Computed values

| Crystal | Space group | Case | Method | Electronic DOS in a window of about ±0.2 eV centered on the Fermi energy [states/eV per atom] |
|---|---|---|---|---|
| SrCaPt3Zn | R3m | at 10 GPa | WC | 0.259 |